Calculated properties

According to HSE06+D3, Ga2Bi2SeS [Cm, No. 8] ((1,1) superlattice) has a density of 6.457 g/cm³, a mean distance to the nearest neighbour of 2.504 Å, a lattice constant a of 12.38 Å, a lattice constant b of 3.935 Å, a lattice constant c of 7.559 Å and a β of the conventional cell of 110.9 °. At the DFT-r2SCAN level, MgCuAgSnTe4 [P2, No. 3] ((2,2) superlattice) shows a density of 5.405 g/cm³, a mean distance to the nearest neighbour of 2.685 Å, a lattice constant a of 6.313 Å, a lattice constant b of 12.68 Å, a lattice constant c of 6.334 Å and a β of the conventional cell of 90.05 °. According to DFT-PBEsol, YCo2Ge (yttrium cobalt germanide) [Cmcm, No. 63] has a density of 7.441 g/cm³, a mean distance to the nearest neighbour of 2.433 Å, a lattice constant a of 3.906 Å, a lattice constant b of 16.68 Å, a lattice constant c of 3.829 Å and a mean distance from Ge to its 5 nearest neighbours of 2.329 Å. According to DFT-r2SCAN, the Zr-Ti-Ir-Cu compound ZrTiIr4Cu2 [P4/mmm, No. 123] ((1,1) superlattice) has a density of 14.90 g/cm³, a mean distance to the nearest neighbour of 2.672 Å, a lattice constant a of 3.962 Å, a lattice constant c of 7.348 Å, a mean distance from Zr to its 12 nearest neighbours of 2.776 Å and a mean distance from Ti to its 12 nearest neighbours of 2.695 Å. According to DFT-HSE06, YTaO4 (yttrium tantalate) [Cmc21, No. 36] has a density of 7.014 g/cm³, a mean distance to the nearest neighbour of 1.994 Å, a lattice constant a of 3.838 Å, a lattice constant b of 15.24 Å, a lattice constant c of 5.404 Å and a mean distance from Y to its 9 nearest neighbours of 2.587 Å. When YTaO4 (phase not stated) is measured, the density is 7.5 g/cm³ (Nb-activated phosphor). At the DFT-r2SCAN level, MoWBC2 [Pmm2] (2 + 2 superlattice) shows a density of 11.19 g/cm³, a mean distance to the nearest neighbour of 1.880 Å, a lattice constant a of 2.853 Å, a lattice constant b of 3.264 Å, a lattice constant c of 10.03 Å and a mean distance from W to its 8 nearest neighbours of 2.307 Å. According to DFT-HSE06, Rb4CuAgP2 (rubidium copper silver phosphide) [Amm2, No. 38] ((2,2) superlattice) has a density of 3.863 g/cm³, a mean distance to the nearest neighbour of 2.918 Å, a lattice constant a of 12.28 Å, a lattice constant b of 10.40 Å, a lattice constant c of 7.746 Å and a mean distance from Ag to its 2 nearest neighbours of 2.442 Å. At the HSE06+D3 level, YLuTa2S8 (yttrium lutetium tantalum sulfide) [P2/m, No. 10] ((1,1) superlattice) shows a density of 5.266 g/cm³, a mean distance to the nearest neighbour of 2.476 Å, a lattice constant a of 6.471 Å, a lattice constant b of 3.623 Å, a lattice constant c of 11.87 Å and a β of the conventional cell of 90.78 °. According to DFT-r2SCAN, the Sr-Al-Sn compound Sr2Al2Sn3 [C2/m, No. 12] has a density of 4.997 g/cm³, a mean distance to the nearest neighbour of 3.029 Å, a lattice constant a of 11.86 Å, a lattice constant b of 4.472 Å, a lattice constant c of 7.749 Å and a β of the conventional cell of 108.8 °. At the DFT-r2SCAN level, Nb6AlSb [F4132] (2 + 2 superlattice) shows a density of 8.174 g/cm³, a mean distance to the nearest neighbour of 2.696 Å, a lattice constant a of 10.47 Å, a mean distance from Al to its 12 nearest neighbours of 2.881 Å and a mean distance from Sb to its 12 nearest neighbours of 2.973 Å. According to DFT-PBEsol, NdPt2Ge2 (neodymium platinum germanide) [I4/mmm, No. 139] has a density of 12.10 g/cm³, a mean distance to the nearest neighbour of 2.654 Å, a lattice constant a of 4.269 Å, a lattice constant c of 10.24 Å and a mean distance from Ge to its 5 nearest neighbours of 2.504 Å. In the lab, it shows a = 4.38, c = 9.865 Å (CeAl2Ga2 type). At the r2SCAN+D3(BJ) level, CdHgO2 (cadmium mercury oxide) [Pmma, No. 51] ((1,1) superlattice) shows a density of 10.34 g/cm³, a mean distance to the nearest neighbour of 2.293 Å, a lattice constant a of 6.720 Å, a lattice constant b of 4.911 Å, a lattice constant c of 3.359 Å and a mean distance from Hg to its 2 nearest neighbours of 2.218 Å. At the DFT-r2SCAN level, Pd4Ag2ZnHg [P4/mmm] (1 + 1 superlattice) shows a density of 11.80 g/cm³, a mean distance to the nearest neighbour of 2.740 Å, a lattice constant a of 4.263 Å, a mean distance from Zn to its 8 nearest neighbours of 2.717 Å and a mean distance from Hg to its 8 nearest neighbours of 2.717 Å. According to DFT-PBEsol, the Mn-Cu-Zn-In compound MnCu4ZnIn2 [P4/mmm, No. 123] has a density of 8.825 g/cm³, a mean distance to the nearest neighbour of 2.653 Å, a lattice constant a of 4.104 Å, a lattice constant c of 6.749 Å and a mean distance from In to its 12 nearest neighbours of 2.738 Å. At the DFT-PBEsol level, the Ti-Mn-Co-Sn compound TiMnCo4Sn2 [P4/mmm, No. 123] ((1,1) superlattice) shows a density of 9.040 g/cm³, a mean distance to the nearest neighbour of 2.580 Å, a lattice constant a of 4.223 Å, a lattice constant c of 5.934 Å, a mean distance from Mn to its 8 nearest neighbours of 2.581 Å and a mean distance from Ti to its 8 nearest neighbours of 2.579 Å. At the DFT-PBEsol level, the Fe-Co-Cu compound Fe3Co4Cu [P4/mmm, No. 123] shows a density of 8.908 g/cm³, a mean distance to the nearest neighbour of 2.406 Å, a lattice constant a of 3.942 Å, a lattice constant c of 5.601 Å and a mean distance from Co to its 12 nearest neighbours of 2.535 Å.